Computed values

## RbGaCl3 in C2/m
DD-RSH-CAM results
theoretical E_gap: 7.3 eV

## AgH₂N in P-42₁m
r2SCAN+rVV10 results
theoretical E_gap: 0.3 eV

## RaMg₂SeS₂ in Immm
HSE06 results
theoretical E_gap: 3.0 eV

## Ag₂LuGaSe₂Te₂ in C2
HSE06 results
theoretical E_gap: 1.7 eV